Calculated properties

LaIrSn₃ [No. 107] by PET-OMAD-S (machine-learned potential) -> min. optical phonon freq. at Γ (imag. as negative) 48.65 cm⁻¹
SrSn3Te3Se [Amm2] by HSE06 -> formation energy -0.70 eV/atom
ZrScRh₁₀ [No. 12], -2.25% uniaxial strain along [100], other dimensions held by optB88-vdW -> density of states within about 0.4 eV of the Fermi energy 1.116 states/eV per atom
KAuSe [No. 63] by HSE06 -> calculated bandgap 2.76 eV
Ca₃Ga₂Sb₄ [No. 15] by LDA -> calculated bandgap 0.00 eV
Al2SiS [I-42d], -1% uniaxial strain along [100] by MS2 -> calculated minimum direct band gap 1.897 eV
Ag2Al2SSe3 [C2], +3.6% uniaxial strain along [100], other dimensions held by HSE06 -> calculated minimum direct band gap 2.343 eV
TiRhAs [No. 216] by GGA-PBEsol -> min. optical phonon freq. at Γ (imag. as negative) 222.2 cm⁻¹, relative permittivity ε_r (electronic contribution, averaged over directions) 18.53, directionally averaged long-wavelength refractive index 4.304, n_e − n_o 0.000